ωB97X-D3(BJ) predicts that the product complex of the gas-phase reaction Ru(EtCp)2 + Si(NH2)4 → Ru(NHSi(NH2)3)(EtCp) + EtCpH (singlet; second reactant: a molecular model of an amino group; surface modeled: silicon nitride; EtCpH: 1-ethylcyclopentadiene) has an entropy at 298 K and 1 bar relative to the separated reactants of -182.3 J/(mol K), a Ru-N distance (additional bond between the two reactants) of 2.16 Å, a Ru-N Mayer bond order (additional bond between the two reactants) of 0.47 and a total Hirshfeld charge on the first reactant's atoms of 0.16 e.
r2SCAN+rVV10 gives the band of the O-H stretch of hydrogen-bonded OH bonded to two Hf (2 modes per cell) at the reacting site before the step O-H* + Hf(OMe)4 → O-Hf(OMe)3* + MeOH on hydroxylated monoclinic HfO2(-111) with terminal and bridging OH densities of 2.3 and 2.3 nm⁻² respectively (lateral cell size 1.3 nm²) (remark: such values missed their lab check in r2SCAN+rVV10; rough for a hydrogen-bonded group) an anharmonic wavenumber (Morse estimate) of 2811 cm-1.
r2SCAN+rVV10 gives a freestanding (101)-oriented Hf0.5Zr0.5O2 thin film 8 cation layers thick, cut from the ferroelectric orthorhombic Pca2_1 phase (P ∥ c, alt. Hf/Zr planes, F⁻ ads. on (+) face, O swapped for F on (−) face, 1 each per 37 Å²) (remark: not checked against measurements) a mean cation Bader charge in cation layer 7 (counted from the polarization's positive face) of 2.67 e and a mean cation Bader charge in cation layer 8 (counted from the polarization's positive face) of 2.63 e.
r2SCAN with semicore states gives a Ga atom (bonded to 4 O at 1.80 to 1.93 Å) in low-density a-InGaZnO4 (ρ = 4.75 g/cm³) (pristine, quenched model 5) (remark: such values missed their lab check; a learned potential made the glass; the sign means little, as η is near 1) a quadrupole coupling C_Q of ⁷¹Ga of 24.5 MHz.